First-principles data

At the a hydrogen-like model (on r2SCAN's band mass) level, O vacancy in HgCdIn6Ge6Sb2O28 (space group C2/m) (remark: a hydrogen-like estimate) shows a ΔE between deepest V_anion level and nearest band edge (HSE06) of 0.01 eV and a donor level below the CBM (HSE06) of 0.00 eV.
At the DFT (PBEsol) level, Ac3Co2Ni4B6C3 (space group I4/mmm) shows a shear modulus G of 74 GPa and a modulus of elasticity in tension of 194 GPa.
According to r2SCAN meta-GGA, NaLi2In4Rh5F30 (space group P-3) has a Wulff-averaged surface energy of 0.64 J/m², a percentage of total facet area from the dominant form in the equilibrium morphology of 49 %, an equilibrium crystal shape (ECS) flatness of 1.84, an elongation of the Wulff shape of 1 and an E_f of a 5 nm nanoparticle of -2.299 eV atom⁻¹.
At the r2SCAN meta-GGA level, Y7Co6Al5 (space group Pmc21) shows a maximum magnetic moment on an individual atom of 1.44 μ_B, a magnetization of 0.00 T and a magnitude of the spin polarisation P at the Fermi energy of 0.00 %.
At the r2SCAN meta-GGA level, the (02-21) surface of Ti3Cr2Tc2 (space group R-3m) shows a surface energy γ of 2.6 J/m².
At the HSE06 hybrid DFT level, BiMg4Se2I (space group I-4) shows a calculated band gap E_g of 1.9 eV.
According to r2SCAN meta-GGA, Pt4Sn (space group Cmmm) has a density of 18.54 g/cm^3, an atomization energy per atom of 5.49 eV atom⁻¹ and a Fermi-level density of states of 0.569 per eV per atom.
According to an optimally tuned hybrid (PBE-based, with a spin-orbit correction), HgBe2Se3 (space group C2221) has a calculated difference between the minimum direct gap and the fundamental gap with the optimally tuned hybrid functional of 0.00 eV.
According to r2SCAN meta-GGA, Cu2WO4 (space group Cmc21) has a formation energy per atom of -1.5 eV atom⁻¹.
At the r2SCAN meta-GGA level, the SrMgB2O5(010) surface (space group P21/c) shows a surface energy γ of 0.5 J/m².
At the r2SCAN meta-GGA level, the Hf2ZrO6(001) surface (space group P21/c) (against: InP) shows an ionization energy (IE) calculated with a semilocal XC functional of 7.58 eV and an E_vac − E_CBM (semilocal DFT) of 3.27 eV.
According to r2SCAN+rVV10, GaAlAs2 (space group Pna21) has a bulk modulus of 76 GPa.
According to r2SCAN meta-GGA, MoReB2 (space group I41md) has an atomic volume of 10 Å3/atom.
According to r2SCAN meta-GGA, CsSc3Ru2Sn (space group I4/mmm) has a formation energy per atom of -0.5 eV atom⁻¹.
According to r2SCAN+U+rVV10, Co3Mn4O14 (space group P42/mnm) has a net spin moment of 0.0 μ_B/atom.
At the r2SCAN meta-GGA level, dinickel nitride (space group P42/mnm) shows a density of 7.61 g/cm^3, an energy above the convex hull of competing phases of 222 meV atom⁻¹, an atomization energy per atom of 4.48 eV atom⁻¹ and a Fermi-level density of states of 1.00 per eV per atom.